DFT results

When thermal ALD of Ru on Ru(0001) from alternating pulses of ruthenocene (RuCp2) and CH3CH(CH3)OH (doses: 10 Pa for 2 s then 100 Pa for 10 s, with 5 s purges) is calculated with a mean-field microkinetic model on rev-vdW-DF2 (worse than guessing on published processes) (remark: this model missed its lab check; the model has no sink for the precursor's carbon, so any that stays limits growth; no growth of Ru, with solid C favoured; that may be false, as this functional puts deposition too far uphill), the net Ru growth per cycle at 100 °C is 0.00 atoms/nm², the net Ru growth per cycle at 200 °C is 0.00 atoms/nm², the net Ru growth per cycle at 300 °C is 0.00 atoms/nm² and the net Ru growth per cycle at 400 °C is 0.00 atoms/nm².